Calculations on CsBaAu3Sb2 (R-3m) with r²SCAN+rVV10 yield an E_f of -0.61 eV atom⁻¹. Calculations on tetragonal Li2BaS2 (No. 139) with DFT-r2SCAN yield an E_f of -1.85 eV atom⁻¹. With r²SCAN+rVV10, we obtain for Cs2PdBr3Cl (Amm2) an E_f of -1.45 eV atom⁻¹. With r²SCAN+D4, we obtain for triclinic PI3Cl6 (No. 1) an E_f of -0.51 eV atom⁻¹. Calculations on hexagonal Zr2Te3I (No. 186) with r²SCAN+rVV10 yield an E_f of -1.04 eV atom⁻¹. In experiments on Li3Bi (Fm-3m), the formation enthalpy is -234 kJ/mol. Calculations on hexagonal Li3Bi (trilithium bismuthide) (No. 194) with DFT-PBE yield an E_f of -0.54 eV atom⁻¹. With r²SCAN+rVV10, we obtain for hexagonal Li2BeC (No. 194) an E_f of -0.03 eV atom⁻¹. With DFT-r2SCAN, we obtain for tetragonal CaZrIr4Si4 (No. 123) an E_f of -1.01 eV atom⁻¹. With DFT-r2SCAN, we obtain for LaAg3F12 (R3) an E_f of -1.97 eV atom⁻¹. With r²SCAN+U+rVV10, we obtain for hexagonal caesium nickel fluoride (No. 194) an E_f of -2.62 eV atom⁻¹. Calculations on rhombohedral BaCoSiO4 (barium cobalt orthosilicate) (No. 146) with r²SCAN+U yield an E_f of -2.66 eV atom⁻¹. With r²SCAN+rVV10, we obtain for rhombohedral KLaTc2O6 (No. 148) an E_f of -2.37 eV atom⁻¹. With DFT-r2SCAN, we obtain for orthorhombic ZrTaNi2P2 (No. 31) an E_f of -0.98 eV atom⁻¹. Calculations on orthorhombic Ta2WReB6 (No. 38) with DFT-PBE yield an E_f of -0.50 eV atom⁻¹. Calculations on Sr2YNbO6 (P21/c) with DFT-r2SCAN yield an E_f of -3.39 eV atom⁻¹. With DFT-r2SCAN, we obtain for trigonal TlLu(SeO4)2 (No. 164) an E_f of -1.47 eV atom⁻¹. Calculations on rhombohedral Li5NCl2 (No. 166) with DFT-r2SCAN yield an E_f of -1.27 eV atom⁻¹. With r²SCAN+D4, we obtain for trigonal LiGeI3 (No. 156) an E_f of -0.69 eV atom⁻¹. Calculations on rhombohedral La2Al3Br15 (No. 155) with DFT-r2SCAN yield an E_f of -1.68 eV atom⁻¹. Calculations on rhombohedral MgAl2O(BO3)2 (No. 148) with DFT-HSE06 yield an E_f of -2.87 eV atom⁻¹. Calculations on EuMg2Bi2 (P-3m1) with r²SCAN+rVV10 yield an E_f of -0.72 eV atom⁻¹. With r²SCAN+rVV10, we obtain for monoclinic Ra(PF6)2 (No. 5) an E_f of -3.17 eV atom⁻¹. Calculations on tetragonal Mn4FeIr (No. 99) with DFT-r2SCAN yield an E_f of -0.12 eV atom⁻¹. Calculations on EuIrGe (Pnma) with DFT-PBE yield an E_f of -0.67 eV atom⁻¹. With r²SCAN+rVV10, we obtain for orthorhombic Ba2ZnSb2 (No. 72) an E_f of -1.07 eV atom⁻¹. Calculations on monoclinic Li2SiAs2 (No. 15) with DFT-r2SCAN yield an E_f of -0.50 eV atom⁻¹. Calculations on LiBC2O6 (Pnn2) with PBE0 yield an E_f of -1.71 eV atom⁻¹. Calculations on cubic OsSbSe (No. 198) with DFT-PBE yield an E_f of 0.09 eV atom⁻¹. Calculations on tetragonal Rb2SbCl6 (No. 123) with HSEsol yield an E_f of -1.45 eV atom⁻¹. With r²SCAN+D4, we obtain for rhombohedral BiAlO3 (R3c) an E_f of -2.33 eV atom⁻¹. Calculations on rhombohedral Sr2NF (strontium nitride fluoride) (No. 166) with DFT-r2SCAN yield an E_f of -2.07 eV atom⁻¹. With DFT-r2SCAN, we obtain for MgCoN (P42/mmc) an E_f of -0.33 eV atom⁻¹.